Q: What does r²SCAN give for an In atom (bonded to 4 O and 1 H; to 5 O without the defect; 1.74 Å from the defect) at an O vacancy holding one H (charge +1; as H on metal; the missing O was bonded to 1 In, 1 Ga and 1 Zn; nearest metals In at 1.7 Å, Ga at 2.1 Å, Zn at 2.2 Å, Zn at 2.8 Å and Ga at 3.0 Å) in a-InGaZnO4 obtained at a quenching rate of 3 K ps⁻¹ (remark: not checked against measurements; a learned potential made the glass; without the cell's charged background, about 0.2 eV higher per unit of positive charge; with the core hole its sign may differ)?
A: The initial-state contribution to the In 1s binding energy shift from the average over In atoms in the defect-free film is 0.40 eV and the initial-state In 1s core-level shift (CLS) from the same atom's binding energy in the pristine structure is -0.03 eV.